DFT results

When beryllium diphosphide (BeP2) (space group P21/c, #14) (+1% biaxial strain in the (010) plane, other dimensions held) is calculated with HSE06, the calculated band gap is 1.81 eV.
When yttrium scandium copper telluride (YScCu2Te4) (space group P2/m, #10) is calculated with SCAN0, the calculated lowest direct band-gap energy E_dir is 2.022 eV and the optical transition energy (median) is 4.898 eV.